Calculated properties

- SiO2(101) (α-cristobalite, 4.9 single silanols/nm²), band of the Si-O stretch of OH bonded to Si (one mode per cell) at the reacting site after the step O-SiMe3* + MgCp2 → O-Mg(C5H5)* + Si(C5H5)Me3 (earlier: SiMe3(NMe2) binds at O-H and loses NMe2 as HNMe2), A_cell = 1.6 nm²: DFT-PBEsol (remark: not checked against measurements; the product may have lower forms) out-of-plane IR intensity per cell 42 km/mol